Computed values

| Compound | Space group | Case | Method | Remark | Formation energy [eV] |
|---|---|---|---|---|---|
| Ge3Si2 | I41/amd | neutral Si-on-Ge antisite (next to 4 Ge), 30-atom cell, Ge-rich | PET-OMAD-S (machine-learned potential) | - | -0.02 |
| orthorhombic Ag-Cu-Sn compound Ag5CuSn2 | Fmm2 | neutral V_Cu center, 32-atom cell, from the pure elements | OFR2 | doubtful: it includes the strain energy of another functional's geometry | 0.12 |